We ran r2SCAN on BaAgCuGeS4 [C2] and found that its enthalpy of formation is -0.9 eV/atom.

When orthorhombic perovskite lanthanum orthochromite is calculated with r2SCAN+U, the elastic shear modulus is 99 GPa and the Young's modulus of elasticity is 252 GPa.

When Sc2Mo3O12 [Pbcn] is calculated with r2SCAN, the calculated bandgap is 4.0 eV.

We ran HSE06 on gadolinium titanium niobate [P21/c, #14] and found that its enthalpy of formation is -3.2 eV/atom.